MoOsTa2 (Fm-3m, No. 225) by r2SCAN → a-axis lattice constant 6.384 Å, theoretical density 16.55 g/cm^3, average nearest-neighbour interatomic distance 2.764 Å, d_min(Os–first shell) 2.764 Å, maximum first-shell bond length around osmium 2.764 Å
yttrium hexaboride (Pm-3m, No. 221), +1% uniaxial strain parallel to [111] by r2SCAN → a-axis lattice constant 4.093 Å, theoretical density 3.724 g/cm^3, average nearest-neighbour interatomic distance 1.823 Å, d_min(B–first shell) 1.628 Å, maximum first-shell bond length around boron 1.744 Å, mean transverse strain ε_trans -0.394 %; vs measured: unstrained YB6 (cubic, CsCl type, Pm-3m): a = 4.113 Å; unstrained YB6 (cubic, Pm-3m): density = 3.72 g/cm³ (theoretical density)
Ni6CoSi7 (P4/mmm) by PBEsol → a-axis lattice constant 2.781 Å, c-axis lattice parameter 19.76 Å, theoretical density 6.603 g/cm^3, average nearest-neighbour interatomic distance 2.409 Å
Ca2NiO4 (I4/mmm, No. 139), moments aligned ferromagnetically by r2SCAN → a-axis lattice constant 3.691 Å, c-axis lattice parameter 11.69 Å, theoretical density 4.228 g/cm^3, average nearest-neighbour interatomic distance 1.988 Å
GeSb2Te4 (R3m), +1.2% uniaxial strain along [11-20] by rev-vdW-DF2 → a-axis lattice constant 4.250 Å, c-axis lattice parameter 42.44 Å, theoretical density 6.156 g/cm^3, average nearest-neighbour interatomic distance 2.984 Å, d_min(Sb–first shell) 3.005 Å, maximum first-shell bond length around antimony 3.195 Å; vs measured: unstrained GeSb2Te4 (stable, layered, R-3m): density = 6.467 g/cm³ (calculated from lattice parameters)
Ir2MnTa (Pmmm, No. 47) by PBEsol (remark: not the ground state) → a-axis lattice constant 3.754 Å, unit-cell parameter b 3.876 Å, c-axis lattice parameter 3.892 Å, theoretical density 18.19 g/cm^3, average nearest-neighbour interatomic distance 2.698 Å, d_min(Mn–first shell) 2.698 Å
TiCo2Si6 (P-3m1), -2% biaxial strain in the (11-20) plane by r2SCAN → a-axis lattice constant 3.608 Å, c-axis lattice parameter 10.62 Å, theoretical density 4.556 g/cm^3, average nearest-neighbour interatomic distance 2.279 Å, d_min(Ti–first shell) 2.572 Å, maximum first-shell bond length around titanium 2.811 Å
FeCoSe3 (Cmc21) by r2SCAN → a-axis lattice constant 3.501 Å, unit-cell parameter b 18.39 Å, c-axis lattice parameter 4.899 Å, theoretical density 7.407 g/cm^3, average nearest-neighbour interatomic distance 2.327 Å
AgCl6Cs2Ir (Fm-3m, No. 225) by HSE06 → a-axis lattice constant 10.30 Å, theoretical density 4.734 g/cm^3, average nearest-neighbour interatomic distance 2.668 Å
AgBa2O6Sb (I4/m, No. 87), -2.4% uniaxial strain parallel to [001] by HSE06 → a-axis lattice constant 5.620 Å, c-axis lattice parameter 9.081 Å, theoretical density 6.951 g/cm^3, average nearest-neighbour interatomic distance 2.138 Å, d_min(Ag–first shell) 2.008 Å, maximum first-shell bond length around silver 2.008 Å
Cl6CsTc (R-3m, No. 166) by r2SCAN → a-axis lattice constant 6.697 Å, c-axis lattice parameter 18.36 Å, theoretical density 3.097 g/cm^3, average nearest-neighbour interatomic distance 2.490 Å
MgSe3TeZn3 (P3m1, No. 156) by PBEsol → a-axis lattice constant 4.113 Å, c-axis lattice parameter 13.50 Å, theoretical density 4.913 g/cm^3, average nearest-neighbour interatomic distance 2.484 Å
MoTaW5 (Fmm2, No. 42), -4.5% (001) biaxial strain by r2SCAN → a-axis lattice constant 3.036 Å, unit-cell parameter b 4.308 Å, c-axis lattice parameter 32.73 Å, theoretical density 18.56 g/cm^3, average nearest-neighbour interatomic distance 2.635 Å, d_min(Ta–first shell) 2.635 Å
Ag4Au5Bi (P3m1, No. 156) by r2SCAN → a-axis lattice constant 4.548 Å, c-axis lattice parameter 11.76 Å, theoretical density 12.81 g/cm^3, average nearest-neighbour interatomic distance 2.760 Å
Cu2Ti3W (P4/mmm, No. 123) by PBEsol → a-axis lattice constant 3.142 Å, c-axis lattice parameter 8.884 Å, theoretical density 8.608 g/cm^3, average nearest-neighbour interatomic distance 2.652 Å
C6H10Cl4N4Sn (P-1) by HSE06+D3 → a-axis lattice constant 7.169 Å, unit-cell parameter b 7.429 Å, c-axis lattice parameter 7.478 Å, theoretical density 1.882 g/cm^3, average nearest-neighbour interatomic distance 1.286 Å, d_min(H–first shell) 1.038 Å